Computed values

Crystal  Symmetry  Functional  Formation energy from the elements [eV per atom]
rhombohedral Sc$_{4}$Ru$_{2}$PtSn  No. 166  r²SCAN  -0.79
tetragonal Ba$_{2}$CdZnSb$_{2}$F$_{2}$  No. 115  r2SCAN+rVV10  -2.02
orthorhombic ScZr$_{3}$Al$_{2}$  No. 62  r²SCAN  -0.32
Eu6NbO12  R-3  r²SCAN  -3.10
monoclinic Cs$_{2}$ZrI$_{4}$Cl$_{2}$  No. 12  r2SCAN+rVV10  -1.75
rhombohedral Fr$_{2}$MgZn$_{3}$F$_{12}$  No. 166  r²SCAN  -2.65
monoclinic Cs$_{2}$CeP$_{2}$S$_{7}$  No. 5  r2SCAN+rVV10  -1.24
monoclinic PuV$_{3}$O$_{9}$  No. 15  r2SCAN+U  -2.61
MgPaF6  I4/m  r²SCAN  -3.99
trigonal silicon monotelluride  No. 164  r2SCAN+rVV10  0.05
monoclinic CsPuGeS$_{3}$  No. 11  r2SCAN+rVV10  -1.40
hexagonal MgTaB$_{4}$  No. 191  r²SCAN  -0.51